Crystal; Symmetry; System; Functional; Distance from the O atom to its nearest neighbour, Pb (charge 0) [Å]; Displacement of the O atom from the lattice site (charge 0) [Å]
galena (PbS); Fm3̄m; substitutional oxygen impurity at the sulfur site; r2SCAN+rVV10; 2.33; 0.66